* CoAl2 (Fm-3m): DFT-LDA volume per atom 14.3 Å³ per atom
* BaCaAg2P2 (P-3m1): PET-MAD-S 1.6 (machine-learned potential) lowest q = 0 optical phonon frequency ν_opt (minus sign if imaginary) 76.49 cm⁻¹, mean phonon thermal conductivity κ_ph at a temperature of 300 K 2.456 W/(m·K), phonon thermal conductivity κ_ph in the plane normal to c at 300 K 2.760 W/(m·K), lattice thermal conductivity κ_L along c at 300 K 1.849 W/(m·K), average κ_L at 300 K (isotopically pure) 2.470 W/(m·K)
* gamma TiAl, +1.2% shear, axes [001] and [110]: DFT-LDA (remark: without LO-TO splitting) ω_max(Γ) 321 cm⁻¹
* TiMo5 (C2/m): DFT (PBEsol) resistivity ρ at 300 K 6.6 micro-ohm cm
* CaZrIr2 (P4/mmm): r2SCAN meta-GGA volume per atom 18.8 Å³ per atom
* V2CSi (Pmn21), cell parameters taken from Mo2CSi: r2SCAN meta-GGA e-ph coupling constant 0.364, electronic mean free path ℓ at 300 K 3.584 nm
* PdCuSc2 (Fm-3m): r2SCAN meta-GGA formation energy -0.60 eV per atom
* CdZn3Ge2O8 (R-3m), on the lattice of CdZn3Sn2O8: HISS calculated minimum vertical band gap 3.353 eV